- Br6Cs2NaTi, slab cut parallel to the (110) plane, thickness ~8 Å, Cl replacing the outermost Br atoms: HSE06 highest spin magnetic moment among all atomic sites 0.898 μB
- BaIrO6Pt(11-20) slab (P312), 10.6 Å thin film: PBEsol highest spin magnetic moment among all atomic sites 0.527 μB
- As2Ga7P4Sb (Cm), neutral point defect Vac_{Ga} (site 7 of 7), 42 atoms per supercell: vdW-DF2 highest spin magnetic moment among all atomic sites 0.147 μB
- Cr2Ag2SbS6 (C2/m), (010) surface, 16.1 Å film: LDA+U highest spin magnetic moment among all atomic sites 3.022 μB
- O4TiV, slab cut parallel to the (010) plane, thickness ≈ 8 Å, indexed as {100} in the underlying tetragonal cell: HSE03 highest spin magnetic moment among all atomic sites 0.830 μB
- FeGeK2Te4 (I-42m): r2SCAN highest spin magnetic moment among all atomic sites 3.513 μB
- MnO4Ti(001) slab (P2/c), 7.3 Å thin film: HISS (remark: not the ground state) highest spin magnetic moment among all atomic sites 2.738 μB
- EuF3 (Pnma): optPBE-vdW highest spin magnetic moment among all atomic sites 5.915 μB
- CaO2V (C2/m): PBEsol highest spin magnetic moment among all atomic sites 2.016 μB
- OSU(100) slab (P4/nmm), 3.7 Å thin film: HSE06 highest spin magnetic moment among all atomic sites 1.663 μB
- F6FeY (C2/m): HSE06 highest spin magnetic moment among all atomic sites 4.255 μB
- NiO5Ti2(001) slab (Cmcm), 14.8 Å thin film: r2SCAN+rVV10 highest spin magnetic moment among all atomic sites 1.664 μB